Calculations on PdNiRbF$_{6}$ in C2 with r2SCAN+U shifted to the HSE06 gap yield a photon energy at which the direct absorption coefficient reaches 1 μm⁻¹ of 2.85 eV, a calculated blueshift of the absorption onset from the bandgap of 0.03 eV, a photon energy at which the direct absorption coefficient reaches 10 μm⁻¹ of 4.50 eV, a direct-transition absorption coefficient α(589 nm) of 0.00 per μm and an ideal solar conversion efficiency of a 0.5 micron thick PV cell without phonon-assisted absorption of 2.5 %.
Calculations on MgYCsI$_{6}$ in P312 with r2SCAN shifted to the HSE06 gap + SOC yield a photon energy at which the direct absorption coefficient reaches 1 μm⁻¹ of 3.92 eV, a calculated blueshift of the absorption onset from the bandgap of 0.06 eV, a photon energy at which the direct absorption coefficient reaches 10 μm⁻¹ of 4.20 eV, a direct-transition absorption coefficient α(589 nm) of 0.00 per μm and an ideal solar conversion efficiency of a 0.5 micron thick PV cell without phonon-assisted absorption of 0.1 %.